Calculated properties

Crystal & Symmetry & Case & Functional & Remark & Result \\
\hline
Mg4HfAg5 & P4/mmm & - & r2SCAN+SOC & - & density of states within about 0.2 eV of the Fermi level 0.440 states/eV per atom \\
BaMg2O8P2(10-11) slab & P-3 & d_slab = 12.0 Å & HSE06 & - & calculated smallest direct gap 5.961 eV \\
KCd2Zn2As3 & R-3m & (11-20) surface, 6.3 Å film & HSE06 & - & surface energy 0.47 J/m2 \\
HgMg2S2Se & Cm & - & WC & - & mean electron effective mass 0.12 m_e \\
InPd3 & Fmmm & - & r2SCAN & - & volume 16.1 Å³/atom \\
NiV2S4 & C2/m & - & TASK & - & density of states within about 0.2 eV of the Fermi level 0.640 states/eV per atom \\
CaO3Pb(0 0 1) slab & Pnma & d_slab = 11.3 Å & HISS & - & electron affinity 5.14 eV \\
Sr2NH & Fd-3m & - & PBEsol & - & shear modulus (Hill average) 34.23 GPa; Young's modulus (Hill average) 82.70 GPa; elastic constant C11 91.39 GPa; elastic constant C12 25.11 GPa; elastic constant C44 34.98 GPa; Poisson's ratio (Hill average) 0.208 \\
Sc4ZnZr(1 1 0) slab & P4/mmm & d_slab = 6.8 Å & HSE06 & - & density of states within about 0.2 eV of the Fermi level 1.346 states/eV per atom \\
Ba2Sr6Au & Fm-3m & (111) surface, 7.0 Å film & HSE03 & - & calculated band gap 0.00 eV \\
GaIr2LaTi(1 0 0) slab & I-4m2 & d_slab = 4.1 Å & r2SCAN & - & surface energy 1.53 J/m2 \\
CsF3Na2(0 1 0) slab & Immm & d_slab = 9.1 Å & PBEsol & - & calculated band gap 5.10 eV \\
Ag2AsMn2S6 & C2/m & - & PET-OMat-S (machine-learned potential) & not the ground state & formation energy -0.32 eV/atom \\
TiNiSi & P-62m & (10-10) surface, 20.9 Å film & r2SCAN & - & density of states within about 0.2 eV of the Fermi level 0.648 states/eV per atom \\
fergusonite NbO4Y & - & substitutional Sr impurity at the Nb site, substitution level 1/4 & BEEF-vdW & doubtful: it includes the strain energy of another functional's geometry & substitution energy 7.33 eV \\
PtS & P42/m & - & r2SCAN & - & lattice constant a 6.450 Å; lattice constant c 6.616 Å \\